DFT results

| Crystal | System | Functional | Dipole change Δμ per cell along the outward surface normal (adsorbed-product state minus starting surface) [e Å] |
|---|---|---|---|
| H-Si(100) surface (2×1, 1 H on each dimer atom) | etch step F2(g) → F (on a further Si and a further Si) + F (on a further Si), with the surface's Si-Si and Si-Si parted (the first reaction of F2 near the Si-O back bond of (*O)2(*SiH)SiH; O inserted in two of its back bonds), 1.18 nm² surface cell | r²SCAN+rVV10 | 0.04 |